Computed values

Calculations on the reaction HCl* → Cl* + H* on Si-terminated PtSi(011) (axes b < a < c) precovered with 7.6 Pt per nm² (1.58 nm² cell) with optB88-vdW//rev-vdW-DF2 (remark: the same calculation in rev-vdW-DF2 missed its lab check on clean surfaces' barriers; the layer has a lower arrangement that the search missed; the saddle has no imaginary mode on a rigid slab) yield an energy of the transition state relative to the gas-phase reactant of -0.39 eV.
Calculations on the reaction SiHCl₃* → SiHCl₂* + Cl* on Ni-terminated δ-Ni₂Si(100) (axes b < a < c) precovered with 5.7 CO per nm² (1.05 nm² surface supercell) with rev-vdW-DF2 (remark: this method missed its lab check on clean surfaces' barriers; the saddle has no imaginary mode on a rigid slab; the layer rearranges into a higher form than its reference, and a lower one may exist; the barrier may be too low, as DFT didn't follow the whole path) yield an energy of the transition state relative to the gas-phase reactant of -0.13 eV and an energy of the transition state less that on the clean surface, both relative to the gas of 1.18 eV.
With RPBE//rev-vdW-DF2, we obtain for the reaction Ru(EtCp)(dmpd)* → Ru(cyclo[C(CH2CH3)CCHCHCH])(dmpd)* + H* on Ru(10-15) precovered with 5.9 NH per nm² (1.69 nm² cell, dmpd: 2,4-dimethylpentadienyl) (remark: the layer rearranges into a higher form than its reference, and a lower one may exist; the search may have missed a lower arrangement of the layer) an energy of the transition state relative to the gas-phase reactant of 2.45 eV.
Calculations on bond scission CH₃OH* → CH₃O* + H* on Mo(110) bearing 1.1 coadsorbed toluene per nm² (1.75 nm² surface supercell) with r2SCAN+rVV10//rev-vdW-DF2 (remark: the same calculation in rev-vdW-DF2 missed its lab check on clean surfaces' barriers; any barrier to entering the layer is left out) yield an energy of the transition state relative to the gas-phase reactant of -0.61 eV.
With RPBE//rev-vdW-DF2, we obtain for the reaction NiCp(NO)* → Ni(Cp)* + NO* on Al/Ni-terminated NiAl(110) precovered with 4.3 C2H5 per nm² (0.94 nm² cell) (remark: the barrier may be too high, as the path starts above the reactants' lowest state; the layer rearranges into a higher form than its reference, and a lower one may exist) an energy of the transition state relative to the gas-phase reactant of 1.83 eV and an energy of the transition state less that on the clean surface, both relative to the gas of 1.75 eV.
Calculations on the reaction SiH₃N(CH₃)₂* → N(CH₃)₂* + SiH₃* on Si-terminated tetragonal WSi₂(112) precovered with 14.5 F per nm² (1.24 nm² surface supercell) with optB88-vdW//rev-vdW-DF2 (remark: the same calculation in rev-vdW-DF2 missed its lab check on clean surfaces' barriers; the layer has a lower arrangement that the search missed; the barrier may be too high, as the path starts above the reactants' lowest state; the surface itself rearranges; the layer rearranges into a higher form than its reference, and a lower one may exist; may include a further rebuilding of the surface) yield an energy of the transition state relative to the gas-phase reactant of 1.79 eV and an energy of the transition state less that on the clean surface, both relative to the gas of 2.48 eV.
Calculations on the reaction Rh(EtCp)(chd)* → Rh(cyclo[CH2CHCHCHCHCH])(EtCp)* + H* on Rh(111) precovered with 1.3 (EtCp) per nm² (1.57 nm² cell, chd: 1,3-cyclohexadiene) with RPBE//rev-vdW-DF2 (remark: any barrier to entering the layer is left out) yield an energy of the transition state relative to the gas-phase reactant of 1.64 eV.
Calculations on the reaction Sc(MeCp)3* → Sc(cyclo[C(CH2)CHCHCHCH])(MeCp)2* + H* on Al/Sc-terminated Al3Sc(111) precovered with 2.0 (MeCp) per nm² (2.03 nm² surface supercell) with r2SCAN+rVV10//rev-vdW-DF2 (remark: the same calculation in rev-vdW-DF2 missed its lab check on clean surfaces' barriers; the surface itself rearranges; any barrier to entering the layer is left out) yield an energy of the transition state relative to the gas-phase reactant of 0.01 eV.